[transition-state theory on rev-vdW-DF2//r2SCAN+rVV10] amorphous SiO2 with 4.1 OH/nm², reaction [C8H10O2Si]H* + RuO4 → [C8H10O2Si]ORuO2(OH)* at a full inhibitor layer of trimethoxy(phenyl)silane (bound by SiPh(OMe)3 + H* → SiC8H11O2* + CH4O; 2.1 per nm²), 1.45 nm² supercell, gas pressure 10 Pa (remark: not checked against measurements; one patch of a glass that a learned potential made; the slab has a lower form; with estimated vibrations): Arrhenius activation energy of the reaction from the adsorbed state at 250 °C = 0.64 eV, common logarithm of the forward reaction rate coefficient (per second, from the adsorbed state) at 250 °C = 5.1, lg(k_rev/s⁻¹), T = 250 °C = -2.2, base-10 logarithm of the reactive sticking coefficient, 250 °C = -7.4